Simulation summary

oxygen vacancy with incorporated nitrogen near the interface between amorphous Hf0.5Zr0.5O2 and the amorphous SiO2 beneath it, a-Hf0.5Zr0.5O2 side of interface 1, d = 1.2 Å | HSE06 (remark: one site in one model; a metastable level; this method missed its lab check) | transition level above valence band of amorphous Hf0.5Zr0.5O2 (0/-1): 1.99 eV